B2 ZrCo (Pm$\bar{3}$m) by r²SCAN => ratio of the second-largest to the largest principal plasma energy 1, α$_{sol}$ (flat surface) 49 %, T$_{vis}$ (daylight, 200 nm thick film) 0.00 %, −ε$_{1}$/ε$_{2}$ at 555 nm 0.00, spectral reflectance at 555 nm 45 %, polarization contrast in reflectance at 555 nm 0 points
ErZnAl (P63/mmc) by r²SCAN => ratio of the second-largest to the largest principal plasma energy 1, α$_{sol}$ (flat surface) 43 %, T$_{vis}$ (daylight, 200 nm thick film) 0.00 %, −ε$_{1}$/ε$_{2}$ at 555 nm 0.19, spectral reflectance at 555 nm 44 %, polarization contrast in reflectance at 555 nm 20 points
Y$_{2}$PdSb$_{2}$ (P6$_{3}$mc) by r²SCAN+rVV10 (remark: only rough, in a semimetal) => ratio of the second-largest to the largest principal plasma energy 1
CaYSi$_{2}$ (Amm2) by r²SCAN => ratio of the second-largest to the largest principal plasma energy 0.52, α$_{sol}$ (flat surface) 55 %, −ε$_{1}$/ε$_{2}$ at 1064 nm 0.09, spectral reflectance at 1064 nm 52 %, polarization contrast in reflectance at 1064 nm 22 points